Calculations on the cubic Au (111)/tetragonal Sm₂O₂Te (103) interface with r²SCAN+rVV10 yield a d_min (film–substrate) of 2.37 angstrom and a potential step due to the interface dipole of 1.43 eV.
Calculations on (001)-oriented PdGe contact on (111)-oriented germanium, with boron substituted for germanium at the interface (1.2×10¹⁴/cm²) with DFT (r2SCAN) (remark: an idealized interface; this method failed its lab check) yield an energy change on moving the impurity from the main interface site to a substitutional site in the germanium interior of 0.40 eV, an energy for Ge-site substitution in the sixth atomic plane of Ge with respect to the main interfacial site of 0.31 eV, an E(Ge site, 3rd atomic layer of Ge) − E(main interface site) of 0.15 eV, a substitutional impurity energy in the second atomic plane of germanium, referenced to the principal interface site of 0.04 eV, a ΔE vs. main interface site (Ge site, atomic layer 1 of Ge) of 0.00 eV and an energy at the Ge site in bulk PdGe relative to the main interface site of 0.95 eV.
With DFT (r2SCAN), we obtain for the OsB₂/GaN (0001) interface an interface energy per unit area of 2.17 J/m².
With r²SCAN with HSE06 band edges, we obtain for the Ta₂Si/Si (001) interface, with Hf segregation (remark: this method failed its lab check) an n-SBH of 0.28 eV and a p-SBH of 0.84 eV.
Calculations on R-3c Ga2O3(0001) on graphene with r²SCAN+rVV10 (remark: this method missed its lab check) yield a total (electronic + ionic) dielectric constant of the film's bulk phase along the interface normal of 17.9 and a clamped-ion bulk permittivity of the film material in the film thickness direction of 3.95.
Calculations on the cubic ScAl₃ (100)/tetragonal Mn₃Ga (001) interface with r²SCAN+rVV10 yield an interfacial work of separation of 3.60 J/m², a d_min (film–substrate) of 2.55 angstrom and a Φ(film) − Φ(substrate) of 0.27 eV.
Calculations on the cubic ScSb (100)/monoclinic HfO₂ (10-1) interface with r²SCAN+rVV10 (remark: this method failed a lab check: work of separation) yield an interfacial work of separation of 1.12 J/m².
With r²SCAN+rVV10, we obtain for the tetragonal Ca₄Bi₂O (001)/tetragonal SnO₂ (100) interface an interfacial work of separation of 1.42 J/m², a d_min (film–substrate) of 2.15 angstrom and a potential step due to the interface dipole of -2.30 eV.
With r²SCAN with HSE06's opening, we obtain for a-SiO₂/largely crystalline HfO₂ with a dipole layer of mixed oxide, 50% Al plus 50% Ca, dosed at 3.6×10¹⁴ cations cm⁻² (remark: a learned potential made the glass; this method failed its lab check) a calculated electronic band gap of the slab model of 4.996 eV.
Calculations on tetragonal Pt₂Si (101) on top of InSe (0001) [P6₃/mmc] with r²SCAN+rVV10 with HSE06 band edges (remark: this method failed a lab check: a barrier's change between two metals on one substrate) yield an n-SBH of -0.23 eV and a p-SBH of 1.35 eV.
Calculations on the interface between Pb (001) and LaInO₃ (100) (orthorhombic perovskite structure) with r²SCAN+rVV10 yield an interfacial distance of 2.34 angstrom.
With r²SCAN+rVV10, we obtain for the interface between Re (0001) and SrMoO₄ (112) (scheelite structure) an interfacial distance of 1.28 angstrom.
With r²SCAN+rVV10 with HSE06 band edges, we obtain for P63/mmc MoSe2(0001) on Pnnm RuSb2(010) a valence band offset of the film with respect to the substrate of 0.04 eV and a conduction band offset of the film with respect to the substrate of 0.92 eV.
Calculations on PdIn on Ge(111) with r²SCAN with HSE06 band edges (remark: this method failed its lab check) yield an n-SBH of 0.69 eV and a p-SBH of -0.04 eV.
With hybrid DFT (HSE06), we obtain for tetragonal ZnSnP₂ (100) grown on cubic AlP (100), coincidence cell 2 (remark: not checked against measurements) a valence band offset of the film with respect to the substrate of 0.69 eV and a conduction band offset of the film with respect to the substrate of 0.15 eV.
With r²SCAN+rVV10, we obtain for the cubic LaRh₂ (110)/hexagonal AlN (11-20) interface (remark: this method failed a lab check: work of separation) an interfacial work of separation of 2.23 J/m².